We ran r²SCAN on IrGe2 (iridium germanide) [No. 140] and found that its mean interband ε2 from 800 to 2500 nm is 20. When V4Cr3Co [Pmmm] is calculated with r²SCAN, the mean interband ε2 from 800 to 2500 nm is 41. We ran r²SCAN on ZrNbGe (zirconium niobium germanide) [No. 139] and found that its mean interband ε2 from 800 to 2500 nm is 33. When La4GaTe2Se [P2/m] is calculated with r2SCAN+rVV10, the mean interband ε2 from 800 to 2500 nm is 17. When Zr2AuSb3 [P-4m2] is calculated with r²SCAN, the mean interband ε2 from 800 to 2500 nm is 25. When Y3SnSe2 [Immm] is calculated with r2SCAN+rVV10, the mean interband ε2 from 800 to 2500 nm is 6.4. We ran r²SCAN on Ti3NiIr2In2Ga [Amm2] and found that its mean interband ε2 from 800 to 2500 nm is 30. When Cu2Sb2S5 [No. 12] is calculated with r2SCAN+rVV10, the mean interband ε2 from 800 to 2500 nm is 10. When LaFe3Al2 [P6/mmm] is calculated with r²SCAN, the mean interband ε2 from 800 to 2500 nm is 34. When intermetallic Y4Ag2GaAl [No. 166] is calculated with r²SCAN, the mean interband ε2 from 800 to 2500 nm is 30. We ran r²SCAN on intermetallic MgPdPt [No. 6] and found that its mean interband ε2 from 800 to 2500 nm is 39. We ran r²SCAN on HfTiCSe [No. 187] and found that its mean interband ε2 from 800 to 2500 nm is 33. We ran r²SCAN on HfV2B4 (hafnium vanadium boride) [No. 71] and found that its mean interband ε2 from 800 to 2500 nm is 42. When Sc2Pd3Si2 (scandium palladium silicide) [No. 55] is calculated with r²SCAN, the mean interband ε2 from 800 to 2500 nm is 27. When intermetallic Pd8AuBi2 [No. 44] is calculated with r²SCAN, the mean interband ε2 from 800 to 2500 nm is 50. We ran r²SCAN on intermetallic YNiCu2Ga4 [No. 166] and found that its mean interband ε2 from 800 to 2500 nm is 27.